r²SCAN + Boltzmann transport with a constant mean free path run on RuSc₂Si₂ (space group C2/m), r²SCAN geometry, b < c < a setting (remark: this method missed its lab check; a component's sign depends on the scattering that is assumed; the bands' parts of the mean Hall coefficient nearly cancel, so unequal scattering could change even its sign; so anisotropic that a polycrystal's value can lie far from the mean) finished: ordinary weak-field Hall coefficient at 295 K (negative if electron-like) (averaged over directions) = 1.65 ×10⁻¹⁰ m³/C
r²SCAN+rVV10 run on Rh5 cluster adsorbed on monolayer WS₂, energetically preferred 3D or upright adsorption geometry finished: shortest Rh-Rh distance within the cluster = 2.39 Å, shortest distance to a surface S atom = 2.16 Å, net Bader charge on the cluster = 0.48 e, net Hirshfeld spin moment on the cluster = 0.9 μB, adhesion energy against the free cluster frozen in this shape (positive if bound) = 5.46 eV